compound & symmetry & case & measured & theory & remark & result \\
\hline
hcp rhenium & #194 & under uniaxial strain of +1.6% in the [1$\bar{1}$00] direction & - & PET-OMat-S (machine-learned potential) & without LO-TO splitting & top optical phonon 124 cm⁻¹ \\
cubic AsLiRh$_2$ & #225 & at 6 gigapascals & - & PET-OMat-S (machine-learned potential) & - & lowest optical phonon at the zone centre (negative if imaginary) 186.5 cm⁻¹ \\
tetragonal GeS$_4$Sc$_2$ & #119 & - & - & PBEsol & - & volume 20 Å³ per atom \\
fluorite-type silicon dioxide & #225 & - & SiO2 (amorphous, fused quartz): static permittivity = 3.9 (at 1 MHz) & PBE & - & static permittivity 43 \\
Pb2STe & P4/nmm & - & - & r2SCAN & - & volume 31 Å³ per atom \\
CoNi3Ge2Si2 & Pm & - & - & PBE & doubtful: it includes the strain energy of another functional's geometry & energy of formation -0.4 eV per atom \\
trigonal ordered W$_{0.5}$Mo$_{0.5}$N & #164 & - & - & PBEsol & - & volume 10 Å³ per atom \\
rhombohedral GeMg$_2$O$_6$Sn & #146 & - & - & MACE-MPA-0 (machine-learned potential) & without LO-TO splitting & top optical phonon 634 cm⁻¹ \\
tetragonal CCo$_2$FeSn & #123 & under biaxial strain of -0.75% in the (001) plane & - & PET-OMat-S (machine-learned potential) & - & energy relative to the unstrained cell 1.598 meV/atom; mean in-plane stress, positive in tension -3.063 GPa \\
V2WC3 & P-62c & - & - & LAK & - & volume 10 Å³ per atom \\
monoclinic BIn$_2$N$_5$Sc$_2$ & #8 & - & - & PET-OMat-S+D3(BJ) (machine-learned potential) & - & volume 12 Å³ per atom \\
trigonal Ag$_2$AuSn & #156 & under biaxial strain of +1% in the (0001) plane & - & vdW-DF-cx & - & mean Fermi velocity 11.09 10⁵ m/s; energy relative to the unstrained cell 1.538 meV/atom; mean in-plane stress, positive in tension 1.047 GPa \\